- RhAg7 (Fm-3m), neutral Ag-site vacancy (V_{Ag}) (next to 12 Ag), 32-atom simulation cell: TASK D(E) averaged from about 0.4 eV below to about 0.4 eV above EF 0.383 states/eV per atom
- Ca2Ag7Al3 (P2/m), neutral Ag on the Al site (Ag_{Al}) (next to 7 Ag and 1 Al), 24-atom simulation cell: LDA D(E) averaged from about 0.4 eV below to about 0.4 eV above EF 0.406 states/eV per atom
- delta-AuSn (P63/mmc), Ti substituting for Sn, 25% Ti: LDA+SOC D(E) averaged from about 0.4 eV below to about 0.4 eV above EF 0.629 states/eV per atom
- HfZrAg (I4mm), Na-on-Zr substitution (Na_{Zr}), 1/9 substitution: HSE06 D(E) averaged from about 0.4 eV below to about 0.4 eV above EF 0.453 states/eV per atom
- L12 AuCu3, Ni-on-Cu substitution (Ni_{Cu}), 1/24 substitution: LDA D(E) averaged from about 0.4 eV below to about 0.4 eV above EF 0.320 states/eV per atom
- Sc2Te (I4/mmm), neutral Sc-on-Te antisite, 30-atom cell: HSE06 D(E) averaged from about 0.4 eV below to about 0.4 eV above EF 0.740 states/eV per atom
- Ca3YPt4 (I4/mmm): r2SCAN+SOC D(E) averaged from about 0.4 eV below to about 0.4 eV above EF 0.307 states/eV per atom
- In7N6As (P1): r2SCAN D(E) averaged from about 0.4 eV below to about 0.4 eV above EF 0.053 states/eV per atom
- Nb5MoC6 (P-62m): LDA D(E) averaged from about 0.4 eV below to about 0.4 eV above EF 0.724 states/eV per atom
- Y3BiTe2 (C2/m): PBEsol D(E) averaged from about 0.4 eV below to about 0.4 eV above EF 0.455 states/eV per atom
- Sc6In2O (Fm-3m), Cd-on-In substitution (Cd_{In}), 1/8 substitution: PBEsol D(E) averaged from about 0.4 eV below to about 0.4 eV above EF 0.994 states/eV per atom
- MgAu6In (P-6m2), neutral N interstitial, 24-atom cell: HSE06 D(E) averaged from about 0.4 eV below to about 0.4 eV above EF 0.231 states/eV per atom
- NbPtGe (Pnma): r2SCAN+SOC D(E) averaged from about 0.4 eV below to about 0.4 eV above EF 0.559 states/eV per atom
- Heusler FeCo2Ge (Fm-3m), Pb substituting for Fe, 1 in 8: PBEsol D(E) averaged from about 0.4 eV below to about 0.4 eV above EF 1.031 states/eV per atom, DOS spin polarization near EF -60.63 %, total spin moment ms of the cell 40.21 μ_B, largest local magnetic moment (spin contribution) 2.866 μ_B
- ZrFe5Ga7 (C2), neutral Ga-site vacancy (V_{Ga}) (next to 4 Fe and 6 Ga), 26-atom simulation cell: HSE06 D(E) averaged from about 0.4 eV below to about 0.4 eV above EF 0.313 states/eV per atom, DOS spin polarization near EF -20.50 %, total spin moment ms of the cell 26.01 μ_B, largest local magnetic moment (spin contribution) 3.014 μ_B
- Te6AsP7 (Pm): rev-vdW-DF2 D(E) averaged from about 0.4 eV below to about 0.4 eV above EF 0.253 states/eV per atom, ΔE_mix vs. R-3m Te3As4 and R-3m Te3P4 -7.563 meV atom⁻¹